Computed values

Crystal; Case; Functional; Remark; Bader charge on Zr [e]; Total ligand charge from Bader analysis [e]; Outward displacement of the Zr atom [Å]; Shortest Zr–surface bond length [Å]; Number of unbroken bonds between the Zr atom and the surface
a-ZrF4; top Zr atom (originally bonded to 6 F) carrying 3 NMe2 (the surface has 3 F fewer), 1.39 nm² surface cell; r²SCAN+rVV10; "a state may be metastable; one site of one small amorphous model"; 2.52; -1.44; 0.76; 2.16; 3
β-ZrF4(100) surface; top Zr atom (originally bonded to 6 F) carrying 2 CH3COO (the surface has 2 F fewer), 1.54 nm² surface cell; r²SCAN+rVV10; -; 2.88; -1.26; -0.05; 2.05; 5